Computed values

## β-Si3N4(0001) with 6.0 NH2 and 6.0 NH per nm², etch step (*N)2(*NH)SiCl + HCl(g) + H2O(g) → (*N)(*NH)SiCl2 + *NH + H2O(g) (HCl breaking the Si-N back bond (to *N), with H2O as the proton's relay), 1.50 nm² cell
r2SCAN+rVV10 results
remark: not checked against measurements; a proton is already shared or passed in the adsorbed state
co-adsorption energy of the two reactant molecules (negative if bound): -1.81 eV

## bare Ge(100) p(2×2) surface with tilted dimers, N atom (in C2H6N; bonded to 2 C, and to Ge of the surface) of reacted Sn(NMe2)4 (split into C6H18N3Sn (on Ge) and C2H6N (on Ge)), adsorbed at an areal density of 0.78/nm²
HSE06 ΔSCF on r2SCAN+rVV10 geometries results
remark: not checked against measurements; other products may be lower
N 1s core-level shift relative to N bonded to 2 C and Sn in gas-phase Sn(NMe2)4: -0.82 eV

## a Ge vacancy near the interface of HfO2 on Ge(001), 3.2 Å into the Ge from interface 1, the upper (001) face of Ge against HfO2, at a site bonded to 4 Ge
HSE06 results
remark: one site in one model
integrated spin density in charge state +3: 1 Bohr magnetons
shortest Ge···Ge separation across the vacancy, charge state +3: 3.60 Å
largest Hirshfeld-projected spin on any one atom, an Ge atom, charge state +3: 0.25 Bohr magnetons

## Si(100)-(2×1), with one H on each dimer atom, gain peak (mostly the O-C stretch of CH3 bonded to O) in the infrared difference spectrum (after less before, reacting groups only, field normal to the surface, 20 cm-1 line width) of the step Si-H* + SiPh(OMe)3 → Si-SiPh(OMe)2* + MeOH, 1.2 nm² cell
r2SCAN+rVV10 results
remark: not checked against measurements; the product may have lower forms
integrated absorption intensity A gained per cell, as for one IR line of equal height: 36 km/mol

## boron nitride in #216, B PKA, [0.34 0.92 -1] knock-on in a 184-atom cell at 0 K, 4-fold coordinated by N, launched 49° from the vector to a bonded neighbour, initial line of flight passing 0.6 Å from the B atom 2.5 Å ahead
RPBE molecular dynamics results
remark: not checked against measurements
TDE for any surviving defect: 64.5 eV

## BaF2(111) surface, reaction Ba* + 2 F* + NH3(g) → Ba vacancy + BaF2(NH3)(g) at a top Ba atom (originally bonded to 7 F), 1.48 nm² slab cell
r2SCAN+rVV10 results
remark: not checked against measurements
net reaction energy per atom removed: 5.29 eV

## the reaction CH3CH(CH3)OH* → CH3C(CH3)OH* + H* on Ru(0001) precovered with 1.9 (MeCp) per nm², 1.59 nm² cell
optB88-vdW//rev-vdW-DF2 results
remark: the same calculation in rev-vdW-DF2 missed its lab check on clean surfaces' barriers; the clean surface's cell may differ in width
ΔEa,app (covered − clean), with gas-phase reference states: 0.17 eV

## otherwise H-covered diamond(110), reaction C2H4(g) → C2H4* (addition to dangling bonds; one C atom bonds to the bare site) at a bare C atom, a neighbouring C bears H, 1.07 nm² cell
transition-state theory on ωB97M-V//r2SCAN+rVV10 results
remark: r2SCAN+rVV10 missed its lab check on barriers
log10 of the rate in s⁻¹ per unoccupied site for gas-phase reactant at 1 Torr crossing the barrier at 700 °C: -0.8
log10 of the rate in s⁻¹ per unoccupied site for gas-phase reactant at 1 Torr crossing the barrier at 900 °C: -0.2
log10 of the rate in s⁻¹ per unoccupied site for gas-phase reactant at 1 Torr crossing the barrier at 1100 °C: 0.2

## In-Ga-Zn oxide (amorphous, 1:4:1 metal atomic ratio), Ga atom (with a share of the trapped electrons; neighbours O at 1.90, 1.95 and 1.97 Å; nearest metal Ga at 2.46 Å; 1.67 Å from the defect) at an O vacancy (charge 0; the missing O was bonded to 3 Ga; nearest metals Ga at 1.4 Å, Ga at 1.7 Å, Ga at 2.0 Å, Ga at 3.3 Å and Ga at 3.7 Å)
r2SCAN ΔSCF results
remark: not checked against measurements; a learned potential made the glass; includes a lasting rearrangement of the glass
Ga 2p XPS binding energy shift vs. the mean over Ga atoms in the defect-free film: 0.15 eV

## Si2Cl6* scission to SiCl2SiCl3* + Cl* over Ni-terminated δ-phase Ni2Si (100) (lattice axes b < a < c) carrying 3.8 preadsorbed CO per nm², slab cell with a surface area of 1.05 nm²
harmonic transition-state theory on optB88-vdW//rev-vdW-DF2 results
remark: the same calculation in rev-vdW-DF2 missed its lab check on clean surfaces' barriers; the layer rearranges into a higher form than its reference, and a lower one may exist; DFT didn't follow the whole path; may be too fast, as any rise to the separated fragments isn't counted
log10 of the forward rate constant in s⁻¹ at 200 °C: 6.9
log10 of the forward rate constant in s⁻¹ at 300 °C: 7.7
log10 of the forward rate constant in s⁻¹ at 400 °C: 8.3

## amorphous Ga-Zn-O with Ga:Zn = 5:1, Ga atom (bonded to 4 O at 1.82 to 1.89 Å), sample 8, generated by quenching, no defect introduced
HSE06 on r2SCAN geometries results
remark: such values missed their lab check; a learned potential made the glass
⁷¹Ga quadrupole coupling constant (C_Q): 14.4 MHz

## Si–N bond cleavage in Si(CH3)(OH)2-NHSiH3 (a cluster model of SiCN) by aqueous F⁻ in the presence of NH4⁺, 3 additional explicit water molecules, 1 M preassociated etchant, associative pathway
r2SCAN-D4/SMD//B3LYP-D4 results
remark: this method missed its lab check
complexation free energy at 25 °C (reactant complex minus separated reactants): 11.9 kJ/mol
ΔG‡(TS1) vs. separated reactants (Si–F formation, 25 °C): 54.5 kJ/mol
ΔG for forming the first intermediate, an adduct, from the separate reactants at 25 °C: 40.1 kJ/mol
Gibbs free energy change from the isolated reactants to the second transition state (hydrogen transfer) at 25 °C: 50.8 kJ/mol
Gibbs energy ΔG of the 2nd intermediate (addition complex) relative to the infinitely separated reactants at 25 °C: 30.7 kJ/mol
free energy of the third transition state (Si-N bond breaking) with respect to the isolated reactants at 25 °C: 31.1 kJ/mol

## bare AlN(10-10), ordered monolayer of the thiol C2H6S (R-SH → RS* + H*, R = ethyl, H* on a surface anion)
BEEF-vdW on rev-vdW-DF2 geometries results
remark: not checked against measurements; a small difference, which magnifies errors
energy change per molecule added on taking the packing density from 2.59 to 3.24 per nm² (negative if energy is released): -3.0 eV
energy change per molecule added on taking the packing density from 3.24 to 4.32 per nm² (negative if energy is released): -2.5 eV

## clean Ta(110), Ru atom (in ORu; bonded to O, and to 2 Ta of the surface) of reacted RuO4 (split into ORu (on Ta) and 3 × O (on Ta)), adsorbed at an areal density of 0.81/nm²
RPBE ΔSCF on r2SCAN+rVV10 geometries results
remark: its lab check passed, but had no case like this; its calibration, in a metal, may not carry over; other products may be lower; less sure for a transition metal in a compound
BE(Ru 3d5/2) relative to the Fermi edge with single-line experimental calibration: 279.02 eV

## amorphous In-Zn-O with In:Zn = 2:1, O atom (bonded to 4 In; 3.02 Å from the defect) at interstitial H (charge -1; as H on metal; nearest metals Zn at 1.6 Å, Zn at 1.7 Å, In at 2.9 Å, In at 3.3 Å and Zn at 3.6 Å)
LAK on r2SCAN geometries results
remark: such values missed their lab check; a learned potential made the glass; usually not the lowest form at this charge; includes a lasting rearrangement of the glass
electric quadrupole coupling constant C_Q of the O-17 nucleus: -2.53 MHz

## sodium- and aluminum-codoped wurtzite ZnO, with 8.33% and 8.33% of cation sites occupied, respectively, stress-free, one Zn40Na4Al4O48 SQS, most favourable unconstrained ferroelectric reversal path identified in a cell of 48 f.u.
HSE06 on r2SCAN+rVV10 geometries results
remark: not checked against measurements
ferroelectric switching barrier: 43.1 meV per formula unit

## a regular O atom near the interface of Si4O5N2 on Si(001), 0.2 Å into the Si from interface 1, total charge +1, reaction: H in a bond of the channel → H on the interface's O
HISS results
remark: one path at one site in one model; an end point may not be fully relaxed; more than one step, with one saddle converged; the reactants have a lower arrangement; not checked against measurements
Ea,fwd: 1.03 eV

## initially clean α-Al2O3(1-102) after 1:2 replacement of oxygen by fluorine (0.8 O nm⁻² replaced), 1.22 nm² slab cell
HSE06//r2SCAN+rVV10 results
shift of the vacuum level from the unmodified surface, relative to the potential deep in the slab: 0.57 eV

## CCHC(O)O adsorbed on Pt(111)
optB88-vdW//rev-vdW-DF2 results
remark: the same calculation in rev-vdW-DF2 missed its lab check
energy of formation from CH4(g), H2O(g) and H2(g): 4.51 eV

## amorphous Ga-Zn-O with Ga:Zn = 1:5, O atom (neighbours Zn at 1.91 Å (which has 4 O), Zn at 1.99 Å (4 O), Zn at 2.02 Å (5 O), Zn at 2.03 Å (4 O); 3.3 Å from the defect) at an O vacancy (charge 0; the missing O was bonded to 2 Ga and 1 Zn; nearest metals Ga at 1.3 Å, Ga at 1.5 Å, Zn at 2.6 Å, Zn at 3.1 Å and Zn at 3.1 Å)
HSE06 on r2SCAN geometries results
remark: such values missed their lab check; a learned potential made the glass
electric quadrupole coupling constant C_Q of the O-17 nucleus: -1.81 MHz
asymmetry ηQ of the quadrupole coupling tensor: 0.80

## In-Ga-Zn oxide (amorphous, 2:1:2 metal atomic ratio), Ga atom (neighbours O at 1.82, 1.82, 1.90 and 1.95 Å; nearest metal Ga at 2.79 Å; 1.64 Å from the defect) at an O vacancy (charge +2; the missing O was bonded to 2 In, 1 Ga and 1 Zn; nearest metals Ga at 1.6 Å, Zn at 1.9 Å, In at 2.5 Å, In at 2.7 Å and In at 3.3 Å)
r2SCAN ΔSCF results
remark: not checked against measurements; a learned potential made the glass; includes a lasting rearrangement of the glass; without the cell's charged background, about 0.2 eV higher per unit of positive charge
Ga 2p XPS binding energy shift vs. the mean over Ga atoms in the defect-free film: 0.55 eV

## A-lanthanum oxide, vacancy–Al complex (v_O–Al_La), charge -1, spin 1/2, on the O site with 4 La at a mean 2.39 Å, about Cs symmetry, nucleus: La with 7 O at 2.36 to 2.83 Å, 3.79 Å from the atom with the most spin, mean of 2 alike
PBEsol on HSE06 geometries results
remark: hardly checked against measurements for such a metal; the orbital term is left out, and may be large; the isotropic part lacks core polarization
¹³⁹La isotropic hyperfine coupling constant: -2.19 MHz
anisotropic HF constant b of ¹³⁹La (defined by A∥ = a + 2b): 1.95 MHz

## the product complex of the gas-phase ligand exchange Cu(dmap)2 + SiH(CH3)3 → CuH(dmap) + Si(CH3)3(OCH(CH2N(CH3)2)(CH3)), doublet; dmap: 1-dimethylamino-2-propoxide
r2SCAN-D4//ωB97X-D3(BJ) results
remark: not checked against measurements
relative enthalpy at 298 K (vs. separated reactants): -45.8 kJ/mol

## outward transport of fluorine atoms at the NiAl (100) facet terminated by aluminum, weakest-bound of 7 F adatoms per supercell (10.6 atoms/nm²), from its preferred site 2.15 to 4.3 Å below the surface to its preferred subsurface site in the top 2.15 Å, others still adsorbed
rev-vdW-DF2 results
remark: not checked against measurements; run without spin, though it may be magnetic; not the effective barrier, as the route passes a lower minimum that would trap the atom
energy of the saddle point relative to the starting site, without zero-point energy: 0.30 eV